Calculations on the gas-phase reaction AlH2(MeCp) → AlH(MeCp) + H with a collision-limit estimate on PBE0-D3(BJ) with Lindemann falloff (remark: not checked against measurements) yield a log10 of an upper bound on the rate constant in s⁻¹ at 300 °C, in 100 Pa of N2 of -12.1. With r2SCAN+rVV10//rev-vdW-DF2, we obtain for AlBrI2(ads) → AlBrI(ads) + I(ads) on Al-terminated γ-TiAl(110) (remark: the same calculation in rev-vdW-DF2 missed its lab check; the saddle is mainly another motion than the bond's breaking; the slab's lower magnetic state isn't used) a forward activation barrier from the adsorbed reactant of 0.04 eV and a saddle-point energy with respect to the gaseous reactant of -2.33 eV. With ωB97M-V//ωB97X-D3(BJ), we obtain for the gas-phase dissociative ionization e⁻ + CuCp(SMe2) → Cu(SMe2) + Cp⁺ + 2 e⁻ (remark: not checked against measurements) a thermodynamic threshold (T = 0 K) of 11.74 eV. Calculations on the gas-phase reaction Al(iPr-amd)(C2H5)2 → Al(CH3CH(CH3)NC(CH2)NCH(CH3)CH3)(C2H5) + C2H6 (iPr-amd: N,N'-diisopropylacetamidinate) with ωB97M(2)//PBE0-D3(BJ) (remark: the same calculation in ωB97M-V missed its lab check on main-group barriers) yield a ΔH‡_298 (single step) of 255.7 kJ mol⁻¹. Calculations on interstitial N in the subsurface of Si-terminated ZrSi2(021) (axes c < a < b, 1.6 N atoms/nm², most stable site 2.58 to 5.16 Å deep) with BEEF-vdW on rescaled rev-vdW-DF2 geometries (remark: the same calculation in rev-vdW-DF2 missed its lab check on pure metals) yield a ΔE_abs for NH3(g) → N(abs) + 3/2 H2(g) (negative if exothermic) of 2.13 eV and an E − E(N on surface) of 2.27 eV. Calculations on the second transition state for Ga–N bond cleavage by aqueous Cl⁻ in the GaN cluster model Ga(OH)2(H2O)-NHGa(OH)2(H2O) (3 further explicit waters, etchant at 1 mol/L, a path on which the metal first binds the new group; at this point: Ga-N breaks) with B3LYP-D4/C-PCM yield a Ga–N distance to the leaving group of 2.961 Å and a modulus of the imaginary frequency ωi of 111 cm-1. Calculations on an O atom (neighbours Ga at 1.82 Å (which has 4 O), Zn at 1.97 Å (4 O), Zn at 2.03 Å (4 O); H at 2.29 Å; 2.29 Å from the defect) at an O vacancy holding one H (charge -1; as H on metal; the missing O was bonded to 3 In; nearest metals In at 1.6 Å, In at 1.9 Å, In at 2.1 Å, Zn at 3.0 Å and Zn at 3.3 Å) in amorphous InGaZnO4 with a low mass density of 4.75 g cm⁻³ with r2SCAN ΔSCF (remark: not checked against measurements; a learned potential made the glass; it may ionize in a larger cell; metals trap two of the electrons, and in HSE06 such forms are almost never as stable as charge +1; without the cell's charged background, about 0.2 eV higher per unit of positive charge) yield a XPS chemical shift ΔEb of the O 1s level relative to its mean in the defect-free film of -0.63 eV. Calculations on wurtzite AlN with 12.5% Be and 12.5% Ge on the cation sublattice (σ = 0, single SQS configuration, Al36Be6Ge6N48) with HSE (remark: the same calculation in r2SCAN+rVV10 missed its lab check) yield a k_t² of 4.8 %. Calculations on the reaction SiH2OC(CF3)(CHC(CF3)(O))* → hfac* + SiH2* on Ir(211) (hfac: hexafluoroacetylacetonate) with harmonic transition-state theory on RPBE//rev-vdW-DF2 (remark: a pose with a barely broken bond is lower) yield a log10 of the forward rate coefficient in s⁻¹ at 200 °C of 2.3, a log10 of the forward rate coefficient in s⁻¹ at 300 °C of 4.2 and a log10 of the forward rate coefficient in s⁻¹ at 400 °C of 5.6. With r²SCAN, we obtain for B on Si's site next to C on N's site in β-Si3N4 (space group P63/m) (charge +2, C1 symmetry, local vibrational mode: the 2nd highest of 3) a mode frequency (harmonic) of 1191 cm-1, a harmonic LVM frequency for ¹⁰B instead of ¹¹B at the defect B site of 1223 cm-1 and a ν̃_harm (¹⁴N → ¹⁵N at an N 1.47 Å from the defect B) of 1184 cm-1. Calculations on a supported Ti_4 cluster on a single layer of WS2 (prior to any reaction with the substrate) with HSE06+D3(BJ)//r2SCAN+rVV10 (remark: the same calculation in r2SCAN+rVV10 missed its lab check) yield an energy of the heaped or upright form less the flat-lying form of 0.28 eV. Calculations on AlCNb2 MAX phase (single-crystalline, (10-10) top surface, in-plane current with I ⟂ [-12-10], specularity parameter p = 0 at all surfaces) with r2SCAN + a Boltzmann size-effect model (remark: not checked against measurements; its bulk resistivity comes from a calculation that missed its lab check) yield a thin-film resistivity at 295 K and 5 nm thickness of 104 μΩ-cm, a thin-film resistivity at 295 K and 10 nm thickness of 82.4 μΩ-cm and a thin-film resistivity at 295 K and 20 nm thickness of 70.6 μΩ-cm. With ωB97M-V/SMD//B3LYP-D4, we obtain for the reaction of HF with Hf(OH)3–OHf(OH)3 (model compound for HfO2) that cleaves the Hf–O linkage in aqueous solution (3 added explicit waters, c(etchant) = 1 mol/L, via initial addition of the new group to the metal) (remark: this method missed its lab check; the change with temperature is unreliable; the metal has fewer neighbors than in many solids, so may react far more easily than its film; the metal may hold too few waters; ωB97M-V's barriers on metals are below measured ones; forms with a further bridge, which can be much lower, were left out) a Gibbs energy of activation at 80 °C taken as the largest increase from the reactants or any preceding minimum of 59.6 kJ mol⁻¹ and a log10 of the reaction rate per bond in 1/s from the Eyring equation at 80 °C with 1 M etchant of 4.0. Calculations on the band of the bend of SiH bonded to three C (2 modes per cell) at the reacting site before the step Cl* + H* → HCl(g) (at two neighbouring top atoms (Si-Cl and Si-H)) on otherwise hydrogen-terminated 4H-SiC(0001) surface (cell covering 1.0 square nanometres) with GGA-PBEsol (remark: less sure, as it couples to atoms that were held) yield an intensity-weighted ⟨ν̃_harm⟩ of 739 cm-1. Calculations on a Zn atom (bonded to 4 O; 3.47 Å from the defect) at an O vacancy holding two H (charge +2; as one H on metal and a hydroxyl; the missing O was bonded to 2 In and 2 Zn; nearest metals In at 2.2 Å, In at 2.6 Å, Zn at 2.7 Å, Zn at 3.0 Å and In at 3.8 Å) in amorphous InGaZnO_x (In/Ga/Zn molar ratio 2/1/2) with HSE06 on r2SCAN geometries (remark: such values missed their lab check; a learned potential made the glass; the structure isn't a minimum in HSE06; the sign means little, as η is near 1) yield a C_Q (e²qQ/h) of ⁶⁷Zn of -28.3 MHz. With rev-vdW-DF2, we obtain for the reaction Ta(C2H5)Br4* → TaBr4* + C2H5* on Al-terminated Al3Ta(110) (remark: this method puts whole depositions too far uphill) a surface reaction energy ΔE, each adsorbate in its own cell of -1.03 eV.